formula & symmetry & theory & remark & result \\
\hline
La₂PtCuAs₂O₂ & P4̄m2, tetragonal & r²SCAN & - & V/N 18.4 Å³ per atom \\
Sn₆Te₅S & C2/m, monoclinic & r2SCAN+rVV10 & - & average Bader volume per Sn atom 25.2 Å³; average Bader volume per Te atom 37.0 Å³; average Bader volume per S atom 28.2 Å³ \\
Hf₅Al₃N & P6₃/mcm, hexagonal & r²SCAN & - & ε1 at 633 nm -0.42; imaginary part of the dielectric function at 633 nm 24 \\
Sc4MgCu3 & Pmmm & r²SCAN & - & electron occupation of the 3d subshell per scandium atom 2.0; band center ε_3d − EF of occupied Sc states -1.60 eV; electron occupation of the 3d subshell per copper atom 9.7; band center ε_3d − EF of occupied Cu states -3.24 eV \\
SrMg8Zn4 & I4/mmm & r²SCAN & - & ε1 at 633 nm -25; imaginary part of the dielectric function at 633 nm 20 \\
ZnGa₃ON₃ & P1, triclinic & r2SCAN shifted to the HSE06 gap & - & computed offset of the absorption onset above the band gap 0.06 eV; direct optical absorption onset E_onset at 10 μm⁻¹ 4.06 eV; optical absorption coefficient for vertical transitions at a wavelength of 589 nm 0.00 per μm; maximum theoretical PV efficiency for a 0.5-micrometer-thick absorber (direct absorption only) 9.0 % \\
HgAt₃ & C2, monoclinic & r2SCAN+rVV10 & - & average Bader volume per Hg atom 28.7 Å³; average Bader volume per At atom 48.1 Å³ \\
Sc₂Zr₂CBi₂ & I4/mmm, tetragonal & r²SCAN & - & intensity reflection coefficient at 450 nm 37 %; intensity reflection coefficient at 550 nm 44 %; intensity reflection coefficient at 633 nm 39 %; intensity reflection coefficient at 650 nm 38 % \\
Y₂RuGe & P2₁/m, monoclinic & r²SCAN & - & average Bader volume per Y atom 16.8 Å³; average Bader volume per Ru atom 28.4 Å³; average Bader volume per Ge atom 27.1 Å³ \\
Ca₃Cu₄Si₄ & Immm, orthorhombic & r²SCAN & - & ε1 at 633 nm -3.8; imaginary part of the dielectric function at 633 nm 9.1 \\
SrYSi₄N₇ & P6₃mc, hexagonal & GW (G0W0@r2SCAN) & - & computed direct gap Eg^dir 4.94 eV; quasiparticle renormalization factor Z at the VBM 0.79; quasiparticle residue at the bottom of the conduction band 0.83; computed E_gap with SO coupling 4.79 eV; computed lowest direct energy gap with spin–orbit effects 4.94 eV \\
Ti₃Mo₂Ni & P4/mmm, tetragonal & r²SCAN & metallic, and in good metals electrons carry most of the heat & carrier thermal conductivity at room temperature according to the Wiedemann–Franz law 20 W/m-K; bulk-to-shear modulus ratio 5.76; compressional wave velocity 5.42 km/s; transverse sound velocity 2.04 km/s; average acoustic velocity 2.31 km/s; Debye temperature (ΘD) 279 K; lower limit of lattice thermal conductivity 0.87 W/m-K \\
HfCuBi & Pmma, orthorhombic & r2SCAN+rVV10 & - & magnetic moment per atom 0.00 μ_B/atom \\
La₂Cu₂Ga & Cmmm, orthorhombic & r²SCAN & - & bare Drude plasma energy 3.78 eV; lowest principal unscreened plasma frequency 3.30 eV; energy of the lowest plasmon mode 11.15 eV; quasi-static Q_LSPR (−ε1/ε2) at 633 nm 0.22; solar absorptance at zero transmittance 37 %; fraction of daylight transmitted by a 10-nm-thick film 25 % \\
ScHf₄Fe₅ & P4/mmm, tetragonal & r²SCAN & - & reflection dip wavelength λ_dip 490 nm; reflectivity at the dip 48 % \\
La2Mg4IrAg & Amm2 & r²SCAN & - & ε1 at 633 nm -5.7; imaginary part of the dielectric function at 633 nm 21 \\
Y₂IrPt₃Ga₄ & P4̄m2, tetragonal & r²SCAN & - & D(EF) 0.57 per eV per atom \\
Sr₄Bi₂O & I4/mmm, tetragonal & GW (G0W0@r2SCAN) & - & computed direct gap Eg^dir 2.03 eV; quasiparticle renormalization factor Z at the VBM 0.78; quasiparticle residue at the bottom of the conduction band 0.78; computed E_gap with SO coupling 1.38 eV; computed lowest direct energy gap with spin–orbit effects 1.52 eV \\
AgZnAl & Imm2, orthorhombic & r²SCAN & - & Vzz at the Al nucleus -1.45 ×10²¹ V/m²; asymmetry parameter of the electric field gradient at Al 0.47; unsigned quadrupole coupling constant (QCC) of Al 5.12 MHz; highest pure quadrupole resonance frequency of aluminum 1.48 MHz \\
Ag₂CrF₅ & Immm, orthorhombic & r2SCAN+U & - & ΔE to next VB (same spin) 0.05 eV \\
PbUF₇ & P1̄, triclinic & r2SCAN+rVV10 & - & absolute local spin moment on U including SOC 0.81 μB; total spin magnetization with SOC 0.94 μB per formula unit \\
MgPt₃Sn₅ & C2/c, monoclinic & r²SCAN & - & average QTAIM charge of Mg 1.61 e; average QTAIM charge of Pt -1.54 e; average QTAIM charge of Sn 0.60 e \\
K₃Ag₃As₂ & R3̄m, rhombohedral & r2SCAN+rVV10 & - & valence-band hole effective mass within the ab plane 0.74 m_e; mh* along c 1.6 m_e \\
Ti₃AgN & Cmcm, orthorhombic & r²SCAN & - & Vzz at the Ag nucleus 7.36 ×10²¹ V/m²; asymmetry parameter of the electric field gradient at Ag 0.01; Vzz at the N nucleus 0.49 ×10²¹ V/m²; asymmetry parameter of the electric field gradient at N 0.05; unsigned quadrupole coupling constant (QCC) of N 0.245 MHz; highest pure quadrupole resonance frequency of nitrogen 0.187 MHz \\